Q: What does B3LYP-D4/C-PCM give for Si–F cleavage through HF-assisted water attack on Si(OH)F2-F in aqueous solution (3 additional explicit water molecules, 1 M etchant, associative mechanism) (remark: this method missed its lab check)?
A: The Gibbs energy rise at 25 °C (between the two points that set ωB97M-V's barrier) is 48.0 kJ/mol.

Task: estimate the B3LYP-D4/C-PCM result for the aqueous cleavage of the P-O bond of [PH(O)2-OCH2CH3]⁻ by acid hydrolysis with H3O⁺ (1 M etchant, +3 explicit H2O, direct reaction, no adduct formed) (remark: this method missed its lab check).
Answer: Gibbs energy rise at 25 °C (between the two points that set ωB97M-V's barrier) 104.8 kJ/mol

Q: What does B3LYP-D4/C-PCM give for the aqueous cleavage of the Si-Si bond of Si(OH)2F-SiH3 (a cluster model of silicon) by OH⁻ (3 further explicit waters, etchant at 1 mol/L, associative path) (remark: this method missed its lab check)?
A: The Gibbs energy rise at 25 °C (between the two points that set ωB97M-V's barrier) is 53.8 kJ/mol.

Q: What does B3LYP-D4/C-PCM give for Si–N bond cleavage in the silicon nitride cluster model Si(NH2)2F-NHSiH3 by HF with H3PO4 in aqueous solution (3 additional explicit water molecules, 1 M preassociated etchant, associative pathway) (remark: this method missed its lab check; probably overstates the barrier, as another protonated group would leave first; ωB97M-V's Si-N barriers are far below those from measured etch rates)?
A: The Gibbs energy rise at 25 °C (between the two points that set ωB97M-V's barrier) is 41.4 kJ/mol.